First-principles data

ThAu2Si2 (I4/mmm)
functional: r²SCAN
V/N: 19 A^3/atom

cubic PdCo6Y12 (Im-3)
functional: r²SCAN
V/N: 24 A^3/atom

Hf2CTe (P63/mmc)
functional: r²SCAN
V/N: 18 A^3/atom

Zr4Co3Ru (Pmmm)
functional: r²SCAN
V/N: 17 A^3/atom

tetragonal Ag4Ba2GeSb3 (P-4m2)
functional: r2SCAN+rVV10
V/N: 26 A^3/atom

tetragonal Ga2ZrY2 (P4/mbm)
functional: r²SCAN
V/N: 24 A^3/atom

Li3TlTiSe4 (P-43m)
functional: r2SCAN+rVV10
V/N: 28 A^3/atom

Ba6In5 (Immm)
functional: r²SCAN
V/N: 42 A^3/atom